Crystal & Symmetry & System & Functional & Result \\
\hline
CaScZn$_{4}$ & Pmmm, orthorhombic & -1% (001) biaxial strain & DFT-r2SCAN & distance from Ca to its farthest first-shell neighbor 3.305 Å; (001) out-of-plane strain 0.560 % \\
CaMg5Se6 & C2/m & -1% biaxial strain in the (100) plane & DFT-r2SCAN & distance from Ca to its farthest first-shell neighbor 2.867 Å; (100) out-of-plane strain 0.571 % \\
Ba$_{6}$SrCa$_{2}$Zn$_{3}$ & Cmm2, orthorhombic & +3% (001) biaxial strain & DFT-r2SCAN & distance from Ca to its farthest first-shell neighbor 3.359 Å; (001) out-of-plane strain -2.131 % \\